According to HSE06 hybrid DFT, a (11-20)-oriented surface of Ce(HCO2)3 (space group R3m, no. 160) (outermost layer O, subsurface H, C and O, from the bulk band edges) has an ionisation energy of 6.14 eV.